{"compound": "Mg3ZnO4", "space_group": "R-3m", "system": "-1% uniaxial strain along [0001]", "method": "r2SCAN", "strain energy per atom [meV per atom]": 1.032, "uniaxial stress (tension positive) [GPa]": -3.326}
{"compound": "KRbIn₂As₂O", "space_group": "Cm", "system": "strained +2.25% in shear between [010] and [100]", "method": "PBEsol", "strain energy per atom [meV per atom]": 0.776, "shearing stress [GPa]": 0.421}
{"compound": "In₂Al₂P₃As", "space_group": "R3m", "system": "under uniaxial strain of -1% in the [0001] direction", "method": "r2SCAN", "strain energy per atom [meV per atom]": 0.970, "uniaxial stress (tension positive) [GPa]": -1.315}
{"compound": "rock-salt CaO", "space_group": "Fm3̄m", "system": "under biaxial strain of -0.8% in the (111) plane", "method": "N12", "strain energy per atom [meV per atom]": 1.643, "⟨σ∥⟩ (tension positive) [GPa]": -2.046}
{"compound": "α-Bi2SeO5", "space_group": "Aem2", "system": "-1.6% biaxial strain in the (100) plane", "method": "PET-OMat-S+D3(BJ) (machine-learned potential)", "strain energy per atom [meV per atom]": 3.135, "⟨σ∥⟩ (tension positive) [GPa]": -1.921}
{"compound": "delta-AuSn", "space_group": "P63/mmc", "system": "+0.5% uniaxial strain along [11-20]", "method": "PBEsol", "remark": "doubtful: the k-mesh, or the interpolation on it, may be too coarse", "strain energy per atom [meV per atom]": 0.013, "uniaxial stress (tension positive) [GPa]": 0.117}
{"compound": "Ti₄ZrN₄", "space_group": "I4/m", "system": "under biaxial strain of -4.5% in the (001) plane", "method": "MACE-MPA-0 (machine-learned potential)", "strain energy per atom [meV per atom]": 81.43, "⟨σ∥⟩ (tension positive) [GPa]": -28.54}
{"compound": "La₃In₂", "space_group": "Immm", "system": "-3.6% (010) biaxial strain, out-of-plane dimension fixed", "method": "PET-OMAD-S (machine-learned potential)", "strain energy per atom [meV per atom]": 26.44, "⟨σ∥⟩ (tension positive) [GPa]": -4.165}
{"compound": "Na₂ThP₂", "space_group": "P3̄m1", "system": "+4.5% strain along [0001], no Poisson relaxation", "method": "r2SCAN", "strain energy per atom [meV per atom]": 8.580, "uniaxial stress (tension positive) [GPa]": 2.217}
{"compound": "ZnGeO3", "space_group": "Amm2", "system": "+0.8% uniaxial strain along [010]", "method": "r2SCAN+D3(BJ)-ATM", "strain energy per atom [meV per atom]": 0.588, "uniaxial stress (tension positive) [GPa]": 1.681}
{"compound": "ZrRuTe", "space_group": "F4̄3m", "system": "under uniaxial strain of +1.6% in the [111] direction", "method": "PET-OMat-S (machine-learned potential)", "strain energy per atom [meV per atom]": 3.168, "uniaxial stress (tension positive) [GPa]": 2.985}
{"compound": "Sn3MgO4", "space_group": "Amm2", "system": "+3% shear strain between [010] and [100]", "method": "optB88-vdW", "strain energy per atom [meV per atom]": 4.119, "shearing stress [GPa]": 2.434}
{"compound": "β-PbO", "space_group": "Pbcm", "system": "under biaxial strain of +1% in the (100) plane", "method": "rVV10", "strain energy per atom [meV per atom]": 1.102, "⟨σ∥⟩ (tension positive) [GPa]": 0.857}
{"compound": "3R-MoS₂", "system": "under uniaxial strain of +2% in the [0001] direction", "method": "r2SCAN+rVV10", "strain energy per atom [meV per atom]": 0.629, "uniaxial stress (tension positive) [GPa]": 0.762}
{"compound": "Ni2Ga2Al", "space_group": "P-3m1", "system": "-1% biaxial strain in the (0001) plane", "method": "PET-OMAD-S (machine-learned potential)", "strain energy per atom [meV per atom]": 2.266, "⟨σ∥⟩ (tension positive) [GPa]": -2.730}
{"compound": "zinc-blende GaAs", "system": "under biaxial strain of -1% in the (110) plane", "method": "r2SCAN", "strain energy per atom [meV per atom]": 2.437, "⟨σ∥⟩ (tension positive) [GPa]": -1.636}
{"compound": "BaMgAsBr", "space_group": "P4/nmm", "system": "under biaxial strain of +2% in the (110) plane", "method": "vdW-DF3-opt1", "strain energy per atom [meV per atom]": 4.756, "⟨σ∥⟩ (tension positive) [GPa]": 1.367}
{"compound": "CuInTe2", "space_group": "I-42d", "system": "-3% uniaxial strain along [100]", "method": "PBEsol", "strain energy per atom [meV per atom]": 2.846, "uniaxial stress (tension positive) [GPa]": -0.986}
{"compound": "Co₂AlGe₂", "space_group": "P3̄m1", "system": "+2% (0001) biaxial strain, out-of-plane dimension fixed", "method": "PET-OMat-S (machine-learned potential)", "strain energy per atom [meV per atom]": 9.401, "⟨σ∥⟩ (tension positive) [GPa]": 5.186}
{"compound": "In₅GaAs₂Sb₄", "space_group": "C2", "system": "under biaxial strain of +1.5% in the (001) plane", "method": "PBEsol", "strain energy per atom [meV per atom]": 3.425, "⟨σ∥⟩ (tension positive) [GPa]": 1.157}
{"compound": "MgO₂", "space_group": "Pa3̄", "system": "under uniaxial strain of +1.5% in the [001] direction", "method": "PBEsol", "strain energy per atom [meV per atom]": 1.397, "uniaxial stress (tension positive) [GPa]": 3.121}
{"compound": "Cs2Sr2PBi", "space_group": "P4mm", "system": "+1.5% biaxial strain in the (100) plane", "method": "r2SCAN", "strain energy per atom [meV per atom]": 2.305, "⟨σ∥⟩ (tension positive) [GPa]": 0.539}
{"compound": "rock-salt ZnO", "space_group": "Fm3̄m", "system": "strained +1.8% in shear between [110] and [001]", "method": "MACE-MPA-0+D3(BJ) (machine-learned potential)", "strain energy per atom [meV per atom]": 0.903, "shearing stress [GPa]": 1.613}
{"compound": "Ba2ScO3F", "space_group": "P4/nmm", "system": "-2.4% uniaxial strain along [001]", "method": "vdW-DF-C09", "strain energy per atom [meV per atom]": 3.651, "uniaxial stress (tension positive) [GPa]": -2.994}